{"compound": "Ca2AsH", "space_group": "P4/nmm", "method": "hybrid DFT (HSE06)", "volume [Å³/atom]": 20.0}
{"compound": "Sc2Pd2Ag", "space_group": "P4/mbm", "system": "(100) surface, 11.0 Å film", "method": "r2SCAN+SOC", "remark": "doubtful: it includes the strain energy of another functional's geometry", "surface energy [J/m2]": 1.49}
{"compound": "La3Cu3Sb4", "space_group": "I-43d", "method": "hybrid DFT (HSE06)", "calculated widest gap near the Fermi level [eV]": 0.554, "calculated gap between filled and empty levels [eV]": 0.554}
{"compound": "Cu2O3", "space_group": "Fdd2", "system": "(010) surface, 8.9 Å film", "method": "LDA+U", "ionization energy [eV]": 7.24}
{"compound": "CrNi4", "space_group": "I4/m", "method": "DFT (r2SCAN)", "formation energy [eV/atom]": 0.10}
{"compound": "Ta4GaC3", "space_group": "P63/mmc", "system": "nitrogen-for-carbon substitution (site 1 of 2), 16.7% N", "method": "HSEsol", "density of states within about 0.4 eV of the Fermi level [states/eV per atom]": 0.257}
{"compound": "BeHg2PbS4", "space_group": "P-42m", "method": "MACE-MPA-0 (machine-learned potential)", "highest zone-centre vibration of the computed cell [cm⁻¹]": 413.1}
{"compound": "Mg2CdSn3O6", "space_group": "Cm", "system": "neutral cadmium-site vacancy, 48-atom cell, from the pure elements", "method": "r2SCAN+D3(BJ)", "formation energy [eV]": 4.53}
{"compound": "Al5BN3As3", "space_group": "P3m1", "method": "DFT (r2SCAN)", "density of states within about 0.4 eV of the Fermi level [states/eV per atom]": 0.073}
{"compound": "H2PbAlO2F3", "space_group": "P-1", "system": "(010) surface, 11.6 Å film", "method": "DFT (PBEsol)", "surface energy [J/m2]": 0.54}
{"compound": "LaAu2ZnGa", "space_group": "F222", "method": "MACE-MPA-0 (machine-learned potential)", "volume [Å³/atom]": 21.5}
{"compound": "Ba3Sr3Ca", "space_group": "P63/m", "method": "DFT (PBEsol)", "formation energy [eV/atom]": 0.01}
{"compound": "Hf4VN4", "space_group": "I4/m", "method": "PET-OMat-S (machine-learned potential)", "volume [Å³/atom]": 12.3}
{"compound": "Hf6In5Sb(010) surface", "space_group": "Cmmm", "system": "19.8 Å film", "method": "hybrid DFT (HSE06)", "remark": "doubtful: it includes the strain energy of another functional's geometry", "surface energy [J/m2]": 1.32}
{"compound": "ScMnRuSi2", "space_group": "I-4m2", "system": "(100) surface, 3.9 Å film", "method": "HSEsol", "remark": "doubtful: it includes the strain energy of another functional's geometry", "surface energy [J/m2]": 1.95}
{"compound": "HfTa2MoC3", "space_group": "Cm", "method": "DFT (PBEsol)", "volume [Å³/atom]": 12.1}
{"compound": "Hf4NbCN4", "space_group": "R3m", "method": "r2SCAN+SOC", "density of states within about 0.4 eV of the Fermi level [states/eV per atom]": 0.315}
{"compound": "Nb2MoCo(110) surface", "space_group": "Fm-3m", "system": "6.6 Å film", "method": "DFT (r2SCAN)", "density of states within about 0.2 eV of the Fermi level [states/eV per atom]": 0.900, "spin polarisation near the Fermi level [%]": -9.50, "largest spin moment on one atom [μB]": 1.736}
{"compound": "TaSiC2", "space_group": "P-4m2", "system": "neutral silicon-site vacancy, 32-atom cell, from the pure elements", "method": "DFT (PBEsol)", "formation energy [eV]": 5.54}
{"compound": "Mo3Cr4(110) surface", "space_group": "I4/mmm", "system": "10.5 Å film", "method": "DFT (LDA)", "calculated band gap [eV]": 0.00}
{"compound": "Ti3Ta", "space_group": "Imm2", "system": "(100) surface, 8.4 Å film", "method": "hybrid DFT (HSE06)", "work function [eV]": 3.45}
{"compound": "ZrTaCoNi3", "space_group": "R3m", "method": "DFT (r2SCAN)", "volume [Å³/atom]": 13.1}
{"compound": "NiAs-type IrSn", "space_group": "P63/mmc", "system": "cobalt-for-tin substitution, 16.7% Co", "method": "OFR2", "density of states within about 0.4 eV of the Fermi level [states/eV per atom]": 0.615, "spin polarisation near the Fermi level [%]": -19.49, "net spin moment of the cell [μB]": 2.794, "largest spin moment on one atom [μB]": 2.143}
{"compound": "Pt4Ag(001) surface", "space_group": "C2/m", "system": "17.9 Å film", "method": "r2SCAN+rVV10", "work function [eV]": 5.84}
{"compound": "FeTi2Si2(100) surface", "space_group": "P4/mbm", "system": "9.0 Å film", "method": "BEEF-vdW", "remark": "doubtful", "density of states within about 0.2 eV of the Fermi level [states/eV per atom]": 0.744, "spin polarisation near the Fermi level [%]": -10.21, "largest spin moment on one atom [μB]": 1.951}
{"compound": "Mg3PtPd2Zn3", "space_group": "P-62m", "system": "cadmium-for-zinc substitution, 1 in 9", "method": "DFT (r2SCAN)", "lattice constant a [Å]": 7.535, "lattice constant c [Å]": 2.887, "mean distance from the doped site to its 13 nearest neighbours [Å]": 2.903, "change in volume per atom [%]": 1.500}
{"compound": "BaAu2AgGa", "space_group": "I-4m2", "method": "SCAN+rVV10", "density of states within about 0.2 eV of the Fermi level [states/eV per atom]": 0.387}
{"compound": "TiV2Mo(110) surface", "space_group": "F-43m", "system": "4.3 Å film", "method": "DFT (PBEsol)", "surface energy [J/m2]": 2.48}
{"compound": "Pd4Ag3", "space_group": "Immm", "method": "OFR2", "volume [Å³/atom]": 15.5}
{"compound": "RuCo2Ga4", "space_group": "I4/mmm", "method": "DFT (PBEsol)", "net magnetic moment [μB/atom]": 0.06}
{"compound": "Y3PTe2", "space_group": "P-3m1", "method": "r2SCAN+SOC", "formation energy [eV/atom]": -1.71}
{"compound": "ordered Mg0.125Zn0.875O", "space_group": "Cm", "system": "neutral oxygen-site vacancy (site 3 of 6), 32-atom cell", "method": "HSE06@PBE", "calculated widest gap near the Fermi level [eV]": 2.636, "calculated gap between filled and empty levels [eV]": 2.636}